Calculated properties

Cu2GeS3 (Fdd2) by r2SCAN -> electron density-of-states effective mass 0.12 m_e, electron effective density of states (Nc) at 300 K 1e+18 per cm³, energy offset of the second conduction band from the first 0.47 eV, effective hole mass 0.78 m_e, m_dh* 0.81 m_e, effective valence band density of states (300 K) 1.8e+19 per cm³
CaKPO4 (Pnma) by r2SCAN -> electron density-of-states effective mass 0.59 m_e, electron effective density of states (Nc) at 300 K 1.1e+19 per cm³, energy offset of the second conduction band from the first 0.72 eV, effective hole mass 3.5 m_e, m_dh* 3.7 m_e, effective valence band density of states (300 K) 1.8e+20 per cm³
Au2Na2P2S6 (C2) by r2SCAN -> electron density-of-states effective mass 0.91 m_e, electron effective density of states (Nc) at 300 K 2.2e+19 per cm³, energy offset of the second conduction band from the first 0.72 eV, effective hole mass 1.1 m_e, m_dh* 2.9 m_e, effective valence band density of states (300 K) 1.3e+20 per cm³
Rb2CeAcTe4 (P2/m) by r²SCAN+rVV10 -> electron density-of-states effective mass 17 m_e, electron effective density of states (Nc) at 300 K 1.8e+21 per cm³, energy offset of the next same-spin conduction band 0.00 eV, m_dh* 24 m_e, effective valence band density of states (300 K) 2.9e+21 per cm³, energy offset ΔE to the next same-spin valence band 0.77 eV
RbZn2BO3Br2 (R32) by r2SCAN -> electron density-of-states effective mass 0.44 m_e, electron effective density of states (Nc) at 300 K 7.4e+18 per cm³, energy offset of the second conduction band from the first 2.29 eV, effective hole mass 2.5 m_e, m_dh* 5.8 m_e, effective valence band density of states (300 K) 3.5e+20 per cm³
strontium actinium protactinium nitride Sr2AcPaN4 (P2/m) by r2SCAN -> electron density-of-states effective mass 0.53 m_e, electron effective density of states (Nc) at 300 K 9.6e+18 per cm³, energy offset of the second conduction band from the first 0.54 eV, effective hole mass 0.99 m_e, m_dh* 1.5 m_e, effective valence band density of states (300 K) 4.7e+19 per cm³
cadmium hexacyanoruthenate(II) (P-31m) by r2SCAN -> electron density-of-states effective mass 0.81 m_e, electron effective density of states (Nc) at 300 K 1.8e+19 per cm³, energy offset of the second conduction band from the first 1.65 eV, effective hole mass 1.8 m_e, m_dh* 3.8 m_e, effective valence band density of states (300 K) 1.9e+20 per cm³
C9H15NO7 (Cc) by r²SCAN+rVV10 -> electron density-of-states effective mass 3.4 m_e, electron effective density of states (Nc) at 300 K 1.6e+20 per cm³, energy offset of the second conduction band from the first 0.12 eV, effective hole mass 7.4 m_e, m_dh* 10 m_e, effective valence band density of states (300 K) 8.4e+20 per cm³
β-BiCsS2 (P21/c) by r²SCAN+rVV10 -> electron density-of-states effective mass 0.96 m_e, electron effective density of states (Nc) at 300 K 2.4e+19 per cm³, energy offset of the second conduction band from the first 0.55 eV, effective hole mass 1.9 m_e, m_dh* 3.7 m_e, effective valence band density of states (300 K) 1.8e+20 per cm³
strontium zirconium oxide Sr4Zr4O11 (Pm) by r2SCAN -> electron density-of-states effective mass 1.2 m_e, electron effective density of states (Nc) at 300 K 3.3e+19 per cm³, energy offset of the second conduction band from the first 0.05 eV, effective hole mass 0.38 m_e, m_dh* 0.35 m_e, effective valence band density of states (300 K) 5.1e+18 per cm³
Al2MgSi6O16 (P1) by r2SCAN -> electron density-of-states effective mass 0.55 m_e, electron effective density of states (Nc) at 300 K 1e+19 per cm³, energy offset of the second conduction band from the first 2.05 eV, effective hole mass 22 m_e, m_dh* 16 m_e, effective valence band density of states (300 K) 1.7e+21 per cm³
caesium hexachloroosmate (Fm-3m) by r²SCAN+rVV10 -> electron density-of-states effective mass 8.5 m_e, electron effective density of states (Nc) at 300 K 6.2e+20 per cm³, energy offset of the next same-spin conduction band 0.00 eV, energy of the opposite-spin conduction band minimum above the CBM 1.56 eV, effective hole mass 10 m_e, m_dh* 12 m_e
K5AtCl4 (R-3m) by r²SCAN+rVV10 -> electron density-of-states effective mass 0.41 m_e, electron effective density of states (Nc) at 300 K 6.5e+18 per cm³, energy offset of the second conduction band from the first 0.43 eV, effective hole mass 1.8 m_e, m_dh* 3.1 m_e, effective valence band density of states (300 K) 1.3e+20 per cm³
thallium lanthanum neptunium sulfide Tl3LaNp2S6 (C2/m) by r²SCAN+rVV10 -> electron density-of-states effective mass 4.0 m_e, electron effective density of states (Nc) at 300 K 2e+20 per cm³, energy offset of the next same-spin conduction band 0.00 eV, effective hole mass 12 m_e, m_dh* 10 m_e, effective valence band density of states (300 K) 8.3e+20 per cm³
C12H12CdN4O5S (P-1) by r²SCAN+rVV10 -> electron density-of-states effective mass 6.1 m_e, electron effective density of states (Nc) at 300 K 3.8e+20 per cm³, energy offset of the second conduction band from the first 0.20 eV, effective hole mass 12 m_e, m_dh* 7.2 m_e, effective valence band density of states (300 K) 4.8e+20 per cm³
lanthanum actinium phosphide LaAc2P3 (Immm) by r²SCAN+rVV10 -> electron density-of-states effective mass 0.51 m_e, electron effective density of states (Nc) at 300 K 9e+18 per cm³, energy offset of the second conduction band from the first 0.69 eV, effective hole mass 0.42 m_e, m_dh* 1.1 m_e, effective valence band density of states (300 K) 3e+19 per cm³
ordered NaGaTe0.5Se1.5 (C2) by r²SCAN+rVV10 -> electron density-of-states effective mass 0.24 m_e, electron effective density of states (Nc) at 300 K 2.9e+18 per cm³, energy offset of the second conduction band from the first 1.08 eV, effective hole mass 0.62 m_e, m_dh* 0.64 m_e, effective valence band density of states (300 K) 1.3e+19 per cm³
C10H12Cl2CuN4O2 (P-1) by r²SCAN+rVV10 -> electron density-of-states effective mass 8.6 m_e, electron effective density of states (Nc) at 300 K 6.3e+20 per cm³, energy offset of the next same-spin conduction band 0.05 eV, effective hole mass 13 m_e, m_dh* 11 m_e, effective valence band density of states (300 K) 8.8e+20 per cm³
radium uranium sulfide Ra2US4 (Pbam) by r²SCAN+rVV10 -> electron density-of-states effective mass 3.6 m_e, electron effective density of states (Nc) at 300 K 1.7e+20 per cm³, energy offset of the next same-spin conduction band 0.00 eV, energy of the opposite-spin conduction band minimum above the CBM 0.80 eV, effective hole mass 3.3 m_e, m_dh* 5.3 m_e
strontium yttrium copper selenide SrYCuSe3 (Cmcm) by r2SCAN -> electron density-of-states effective mass 0.72 m_e, electron effective density of states (Nc) at 300 K 1.5e+19 per cm³, energy offset of the second conduction band from the first 0.37 eV, effective hole mass 0.91 m_e, m_dh* 1.2 m_e, effective valence band density of states (300 K) 3.1e+19 per cm³
niobium tetraiodide (Cmc21) by r²SCAN+rVV10 -> electron density-of-states effective mass 2.5 m_e, electron effective density of states (Nc) at 300 K 9.9e+19 per cm³, energy offset of the second conduction band from the first 0.00 eV, effective hole mass 1.0 m_e, m_dh* 2.8 m_e, effective valence band density of states (300 K) 1.2e+20 per cm³
C14H16ClNO2 (P21) by r²SCAN+rVV10 -> electron density-of-states effective mass 7.9 m_e, electron effective density of states (Nc) at 300 K 5.6e+20 per cm³, energy offset of the second conduction band from the first 0.00 eV, effective hole mass 12 m_e, m_dh* 11 m_e, effective valence band density of states (300 K) 9.8e+20 per cm³
LaSbS3 (Pnma) by r2SCAN -> electron density-of-states effective mass 1.2 m_e, electron effective density of states (Nc) at 300 K 3.3e+19 per cm³, energy offset of the second conduction band from the first 0.00 eV, effective hole mass 1.0 m_e, m_dh* 1.8 m_e, effective valence band density of states (300 K) 6.3e+19 per cm³
C4H4CuIN2S (P-1) by r²SCAN+rVV10 -> electron density-of-states effective mass 5.1 m_e, electron effective density of states (Nc) at 300 K 2.9e+20 per cm³, energy offset of the second conduction band from the first 0.08 eV, effective hole mass 10 m_e, m_dh* 7.7 m_e, effective valence band density of states (300 K) 5.3e+20 per cm³
chromium thorium nitride CrTh3N6 (Cmc21) by r2SCAN -> electron density-of-states effective mass 11 m_e, electron effective density of states (Nc) at 300 K 9.1e+20 per cm³, energy offset of the second conduction band from the first 0.00 eV, effective hole mass 1.9 m_e, m_dh* 3.6 m_e, effective valence band density of states (300 K) 1.7e+20 per cm³
sodium magnesium bromide Na2MgBr4 (Cmmm) by r²SCAN+rVV10 -> electron density-of-states effective mass 0.34 m_e, electron effective density of states (Nc) at 300 K 4.9e+18 per cm³, energy offset of the second conduction band from the first 1.50 eV, effective hole mass 2.0 m_e, m_dh* 3.4 m_e, effective valence band density of states (300 K) 1.6e+20 per cm³
CuSb2Xe2F16 (P21/c) by r²SCAN+rVV10 -> electron density-of-states effective mass 10 m_e, electron effective density of states (Nc) at 300 K 7.9e+20 per cm³, energy offset of the next same-spin conduction band 0.00 eV, energy of the opposite-spin conduction band minimum above the CBM 1.47 eV, effective hole mass 38 m_e, m_dh* 11 m_e
C5H5AgN2O4 (C2/c) by r²SCAN+rVV10 -> electron density-of-states effective mass 6.6 m_e, electron effective density of states (Nc) at 300 K 4.2e+20 per cm³, energy offset of the second conduction band from the first 0.00 eV, effective hole mass 35 m_e, m_dh* 16 m_e, effective valence band density of states (300 K) 1.7e+21 per cm³
barium cuprate (Cmcm) by r2SCAN -> electron density-of-states effective mass 12 m_e, electron effective density of states (Nc) at 300 K 1e+21 per cm³, energy offset of the next same-spin conduction band 0.13 eV, effective hole mass 1.1 m_e, m_dh* 4.8 m_e, effective valence band density of states (300 K) 2.6e+20 per cm³
radium strontium cobalt oxide RaSr3Co4O12 (P1) by r²SCAN+U -> electron density-of-states effective mass 10 m_e, electron effective density of states (Nc) at 300 K 8e+20 per cm³, energy offset of the next same-spin conduction band 0.01 eV, effective hole mass 5.5 m_e, m_dh* 4.1 m_e, effective valence band density of states (300 K) 2.1e+20 per cm³
K2SrCeO4 (P2/m) by r2SCAN -> electron density-of-states effective mass 22 m_e, electron effective density of states (Nc) at 300 K 2.5e+21 per cm³, energy offset of the second conduction band from the first 0.07 eV, effective hole mass 3.7 m_e, m_dh* 7.5 m_e, effective valence band density of states (300 K) 5.2e+20 per cm³
CuSO4·H2O (P-1) by r²SCAN+rVV10 -> electron density-of-states effective mass 16 m_e, electron effective density of states (Nc) at 300 K 1.6e+21 per cm³, energy offset of the next same-spin conduction band 0.09 eV, effective hole mass 21 m_e, m_dh* 15 m_e, effective valence band density of states (300 K) 1.4e+21 per cm³